DFT results

- IrTaZn2 in F-43m, #216, substitutional Al impurity at the Zn site (next to 4 Ir and 4 Zn), 1/16 substitution: r2SCAN lattice parameter a 6.189 Å, average distance from the dopant site to its 8 nearest neighbors 2.668 Å, lattice volume change on a per-atom basis 0.350 %
- CoNi2Si2Ti(001) surface in P2_1/m, #11, thickness t = 13.9 Å: LDA (remark: doubtful: it includes the strain energy of another functional's geometry) surface energy γ 3.05 J m-2
- BiOsSe(010) surface in P2_1/c, #14, thickness t = 9.6 Å: PBEsol WF 4.53 eV
- Nb2Ti in I4/mmm, #139: r2SCAN average DOS within approximately ±0.4 eV of the Fermi level 1.528 states/eV per atom
- O6SiTi2 in Cc, #9: MACE-MPA-0 (machine-learned potential) atomic volume 17.2 Å^3/atom
- AuBa2IO2(11-20) surface in R-3m, #166, thickness t = 4.3 Å: r2SCAN conduction band minimum below the vacuum level 0.96 eV
- Ba2SrS3 in Immm, (001) surface, 13.2 Å film: r2SCAN surface energy γ 0.71 J m-2
- Ag2HgI2Se in Cmc2_1, #36: PBEsol orientationally averaged effective hole mass (harmonic average) 1.812 m₀, Hill-averaged shear modulus GH 6.87 GPa, Young's modulus (Voigt–Reuss–Hill average) 19.00 GPa, highest Γ-point phonon frequency of the simulation cell 226.6 1/cm, ν_VRH 0.384, longitudinal wave velocity of the polycrystalline aggregate 2.352 km s⁻¹
- α-P2W, substitutional Bi impurity at the P site (6-fold site), 1/24 substitution: PET-OMat-S (machine-learned potential) substitutional energy 3.09 eV
- Al3Ti2Zn(10-10) surface in P6_3/mmc, #194, thickness t = 8.9 Å: HSE06 average DOS within approximately ±0.2 eV of the Fermi level 0.600 states/eV per atom
- Au2In7Sr3 in C2/m, #12: r2SCAN atomic volume 26.6 Å^3/atom
- Ag2LaY in Fm-3m, #225, substitutional Li impurity at the Ag site, 1/16 substitution: r2SCAN substitutional energy 0.65 eV
- TlGeF2Br in P-1, neutral Br vacancy, 30-atom cell: r2SCAN+rVV10 total spin magnetic moment of the cell 1 μB, largest local magnetic moment (spin contribution) 0.116 μB
- CoIr(11-20) surface in P-6m2, #187, thickness t = 4.0 Å: r2SCAN (remark: doubtful: the run may have ended in a false, metastable or unconverged electronic or spin state) WF 4.62 eV
- Al7AsP3Sb3 in R3m, #160, substitutional S impurity at the P site (site 2 of 3), 1/9 substitution: WC (remark: doubtful) total spin magnetic moment of the cell 0.226 μB, largest local magnetic moment (spin contribution) 0.010 μB
- CaO4V2 in Cmcm, #63, substitutional Ti impurity at the vanadium site, 1/12 substitution: PBEsol (remark: doubtful) average DOS within approximately ±0.4 eV of the Fermi level 0.426 states/eV per atom
- B12Zr(001) surface in Fm-3m, #225, thickness t = 3.7 Å: PET-OMat-S (machine-learned potential) surface energy γ 3.30 J m-2
- Te4V in P4/mcc, #124: PET-MAD-S 1.6 (machine-learned potential) formation energy from the elements -0.18 eV atom⁻¹
- AlGe4Pt3Y2 in P-4m2, #115, substitutional In impurity at the Ge site (site 3 of 3), 1/16 substitution: AM05 (remark: doubtful) average DOS within approximately ±0.4 eV of the Fermi level 0.327 states/eV per atom
- ClLaSe(100) surface in Pnma, #62, thickness t = 15.0 Å: HSE06 average nearest-neighbor distance 2.967 Å, slab thickness between the outermost nuclei 14.16 Å, shortest interatomic distance 2.846 Å
- Al2Mn(010) surface in Fddd, #70, thickness t = 3.9 Å: PBEsol+SOC surface energy γ 2.21 J m-2
- As2Ga3InP2 in P-4m2, #115, substitutional Ge impurity at the P site, 1/8 substitution: PET-MAD-S 1.6 (machine-learned potential) substitutional energy 1.42 eV
- α-N4Si3: SevenNet-0 (machine-learned potential) formation energy from the elements -1.15 eV atom⁻¹ [experimental value: formation enthalpy -828.9 kJ/mol (α)]
- Cu2LuO2ScSe2 in P4mm, #99, neutral Lu vacancy, 32-atom cell, μi = μi(pure element): r2SCAN (remark: doubtful: it includes the strain energy of another functional's geometry) ΔEf 7.90 eV